amorphous TiO2 with 4.1 OH/nm², reaction Ru(acac)2(CO)2 → Ru(acac)2(CO)* + CO (Ru(acac)2(CO)2 = bis(acetylacetonato)dicarbonylruthenium), supercell area 1.46 nm², p_gas = 10 Pa by transition-state theory on HSE06-D3(BJ)//r²SCAN+rVV10 (remark: r2SCAN+rVV10 missed its lab check on sticking probabilities; a lower, reacted state exists; one patch of a glass that a learned potential made; with estimated vibrations) => log10 of the net rate per site in s⁻¹ at 150 °C, ignoring competing reactions -3.6, log10 of the net rate per site in s⁻¹ at 250 °C, ignoring competing reactions -3.3, log10 of the net rate per site in s⁻¹ at 350 °C, ignoring competing reactions -3.3, log10 of the net rate per site in s⁻¹ at 450 °C, ignoring competing reactions -3.2
amorphous Al2O3 with 7.2 OH/nm², reaction O-H* + GaCl3 → O-GaCl2* + HCl, supercell area 1.11 nm², p_gas = 10 Pa by transition-state theory on ωB97M-V//r²SCAN+rVV10 (remark: r2SCAN+rVV10 missed its lab check on sticking probabilities; includes a surface proton's move; one patch of a glass that a learned potential made; other bonds change too; the saddle covers only part of the step; the slab has a lower form) => log10 of the net rate per site in s⁻¹ at 150 °C, ignoring competing reactions -3.5, log10 of the net rate per site in s⁻¹ at 250 °C, ignoring competing reactions -0.6, log10 of the net rate per site in s⁻¹ at 350 °C, ignoring competing reactions 1.5, log10 of the net rate per site in s⁻¹ at 450 °C, ignoring competing reactions 2.9